[r2SCAN+D3(BJ)] CsScTe2 (cesium scandium telluride) [P63/mmc]: volume = 35.4 Å³ per atom
[r²SCAN] Ba2CaPbSe4 (barium calcium lead selenide) [P2/m], with the lattice vectors of Ba2CaPbTe4: lowest optical-branch frequency at the BZ center (negative for an imaginary mode) = -43.04 1/cm, direction-averaged optical dielectric constant = 5.793, n_avg (long-wavelength limit, mean over directions) = 2.407
[evGW0@PBEsol] ordered Mg0.25Zn0.25Cd0.5Te [Cm], (010)-plane biaxial strain: -3%: calculated direct gap E_g,dir = 1.807 eV
[SG4] ordered CdSn0.5Si0.5As2 [I-42m]: volume = 25.7 Å³ per atom